Task: estimate the PBEsol result for Sn2Si4C5Ge (space group Pm) (+1% uniaxial strain along [100]).
Answer: density of states within about 0.4 eV of the Fermi energy 0.091 states/eV per atom

Q: What does PBE+D3(BJ) give for PtZrTaNbS8 (space group P2/m)?
A: The density of states within about 0.4 eV of the Fermi energy is 0.424 states/eV per atom.

Q: What does r²SCAN give for TaSi2C3 (space group P3m1) (-0.8% biaxial strain in the (0001) plane)?
A: The density of states within about 0.4 eV of the Fermi energy is 0.194 states/eV per atom, the E(ε) − E(0) is 2.355 meV per atom and the mean in-plane stress σ∥ (positive = tensile) is -3.899 GPa.

Task: estimate the LAK result for TiTa2NbO8 (space group Cmm2).
Answer: density of states within about 0.4 eV of the Fermi energy 0.301 states/eV per atom